Computed values

With r2SCAN, we obtain for a Ge dangling bond (backed by two Si and one Ge) with added OH near the interface of SiO2 on relaxed Si0.5Ge0.5(001) (in the Si₀.₅Ge₀.₅, 0.9 Å away from interface 1) (remark: one site in one model; one charge is only metastable; a lower structure may be missing; the passivant also bonds to other atoms; its rebonding leaves an atom further out short of a bond; the same calculation in HSE06 missed its lab check) a +1/0 CTL relative to the Si₀.₅Ge₀.₅ VBM of -0.69 eV.